Computed values

DFT (PBE) run on cryolite-type Cl6Na3Sc, (010)-oriented surface, 7.2 Å thick finished: γ_surf = 0.21 J/m²
DFT-LDA run on Bi2LaPb (No. 123) finished: formation enthalpy = -0.57 eV/atom
PET-OMat-S (machine-learned potential) run on OP2Zr6 (No. 12), neutral zirconium-site vacancy (15-fold site), pure-element reservoirs, 27-atom supercell finished: defect formation enthalpy ΔHf = 2.76 eV
DFT-LDA run on BaTe, (110) film, about 10 Å thick, with Ca for the outermost Ba finished: electron affinity = 3.36 eV
DFT (PBE) run on Li2NO6P (No. 155) finished: calculated maximum gap around the Fermi energy = 2.754 eV, calculated energy of the lowest unoccupied state relative to the highest occupied state = 2.754 eV
GFN1-xTB (tight binding) run on PtSeS, sheet finished: highest Γ-point phonon frequency of the simulation cell = 306.0 1/cm
DFT (PBE) run on BaO6SnSrTi (No. 25) (remark: doubtful) finished: harmonic mean of the directional hole effective masses = 1.082 mₑ
DFT (PBE) run on MgAl2 (P-3m1), (0001) surface, 21.5 Å film finished: γ_surf = 0.92 J/m²
r2SCAN+D3(BJ) run on HfS4Sn (No. 164), zirconium substituting for hafnium, on 1 of 4 sublattice sites finished: length of lattice vector a = 3.647 Å, unit-cell parameter c = 11.78 Å, average distance from the impurity site to the 6 nearest atoms = 2.562 Å, ΔV_atom/V_atom = 0.238 %
DFT (PBE) run on AlN2Y (No. 156) (remark: doubtful: it includes the strain energy of another functional's geometry) finished: formation enthalpy = -1.28 eV/atom
PBE+D3(BJ) run on W2Mo2S3Se5 (P3m1), In substituting for W (next to 6 Se), 1 in 6 finished: length of lattice vector a = 3.262 Å, unit-cell parameter c = 25.00 Å, average distance from the impurity site to the 6 nearest atoms = 2.714 Å, ΔV_atom/V_atom = 2.148 %
DFT (PBEsol) run on AgCdLi2 (No. 216) finished: atomic volume = 16.8 Å^3/atom
PW91 run on L12 MnPt3 (Pm-3m), (111) surface, 8.9 Å film (remark: doubtful: it includes the strain energy of another functional's geometry) finished: γ_surf = 1.74 J/m²
DFT-LDA run on HfO4Sn (No. 65) (remark: doubtful: it includes the strain energy of another functional's geometry) finished: formation enthalpy = -2.91 eV/atom
PET-MAD-S 1.6 (machine-learned potential) run on HgMgTe3Zn (No. 156) finished: B0 = 40 GPa
RPBE run on SnS2 (Fd-3m), neutral Sn-on-S antisite, 24-atom cell, S-rich (remark: doubtful: it includes the strain energy of another functional's geometry) finished: defect formation enthalpy ΔHf = 2.18 eV
MACE-MPA-0 (machine-learned potential) run on ZrO2 (Pca21), (100) surface, 7.9 Å film finished: γ_surf = 0.92 J/m²; vs experiment: ZrO2 (amorphous): mean surface energy = 0.7 J/m² (surface enthalpy, derived from calorimetric data)
PBEsol+D3(BJ) run on Al4TeSeSO, sheet (remark: doubtful: it includes the strain energy of another functional's geometry) finished: mixing enthalpy ΔH_mix with respect to Al4TeSeS2 and Al4TeSeO2 in the same 2D structure = 25.59 meV/atom
DFT (PBEsol) run on C4NbZr3 (No. 166), neutral zirconium-site vacancy (site 2 of 2), 32 atoms per supercell finished: electronic density of states near the Fermi level (within about 0.4 eV) = 0.319 states/eV per atom
SCAN run on ordered In0.25Ga0.75P (No. 160), neutral indium-site vacancy, 32 atoms per supercell (remark: doubtful: the moment doesn't fit the electron count, so bands are partly filled on this k-mesh) finished: net μ_spin per cell = 0.778 μ_B, maximum site-projected spin moment = 0.265 μ_B
HSE06@PBE run on ordered Sn0.5Si0.5O2 (No. 65), (010)-oriented surface, 6.5 Å thick finished: calculated energy gap = 3.15 eV
DFT (PBEsol) run on bcc indium metal, (111)-oriented surface, 9.7 Å thick (remark: doubtful: the k-mesh, or the interpolation on it, may be too coarse) finished: average nearest-neighbor distance = 3.085 Å, z_max − z_min of the slab's atomic positions = 7.586 Å, shortest nearest-neighbor distance = 3.074 Å
DFT (PBE) run on O4TaTi (No. 65), (010)-oriented surface, 6.8 Å thick finished: γ_surf = 0.40 J/m²
r2SCAN meta-GGA run on O2PbZn (No. 99), sheet, 1L finished: harmonic mean of the directional hole effective masses = 0.551 mₑ
DFT (PBE) run on L10 CoPt (P4/mmm), (101) surface, 10.9 Å film finished: WF = 5.16 eV
MACE-MPA-0 (machine-learned potential) run on In2PAs (R3m), neutral As vacancy (site 1 of 2), 32-atom cell, from the pure elements finished: defect formation enthalpy ΔHf = 1.76 eV
SevenNet-0 (machine-learned potential) run on Co2Pd4Si3 (No. 38), (010)-oriented surface, 15.5 Å thick finished: γ_surf = 1.65 J/m²
DFT (PBEsol) run on Ag3Cd (No. 194), (0001)-oriented surface, 7.1 Å thick finished: electronic density of states near the Fermi level (within about 0.2 eV) = 0.319 states/eV per atom
LAK run on Ti2CGe MAX phase (P63/mmc) finished: electronic density of states near the Fermi level (within about 0.4 eV) = 0.384 states/eV per atom
HSE06@PBE run on Li2HOI (Pnma), (001) surface, 13.0 Å film finished: calculated direct band gap = 4.818 eV
PET-OMat-S (machine-learned potential) run on ordered Zr0.5Ti0.5N (No. 166) finished: formation enthalpy = -1.75 eV/atom
PET-OMAD-S (machine-learned potential) run on MoReS8Sn2 (No. 156), neutral sulfur-site vacancy (site 7 of 8), pure-element reservoirs, 36-atom supercell (remark: doubtful: it includes the strain energy of another functional's geometry) finished: defect formation enthalpy ΔHf = 1.15 eV